hydroxylated rutile-SnO2(110) carrying 4.7 terminal OH nm⁻² and 4.7 bridging OH nm⁻², reaction O-H* + MoO2Cl2 → O-MoO2Cl* + HCl (first ligand exchange), 1.29 nm² cell
functional: transition-state theory on rev-vdW-DF2//r²SCAN+rVV10
remark: r2SCAN+rVV10 missed its lab check on barriers; sensitive to the slab's thickness
common logarithm of the rate constant in s⁻¹ for the adsorbed reactant to cross the barrier at 300 °C: 9.6
common logarithm of the rate constant in s⁻¹ for the adsorbed reactant to cross the barrier at 400 °C: 10.2

Pb-substituted Ruddlesden-Popper Sr3Ti2O7 (2 Pb on Sr sites per 2 f.u.), lowest arrangement found, stress-free, space group P-1, the ideal Ruddlesden-Popper cell's axes a ≤ b
functional: LDA
remark: the same calculation in r2SCAN+rVV10 missed its lab check
soft-mode frequency along the a axis: 116 cm^-1
b-axis soft-mode frequency: 141 cm^-1
polar soft-mode frequency ωSM along c: 68 cm^-1
soft-mode fraction of the ionic dielectric tensor component ε_ion,aa: 0.75
soft-mode fraction of the ionic dielectric constant along b: 0.47
relative contribution of the soft mode to the lattice dielectric constant along c: 0.14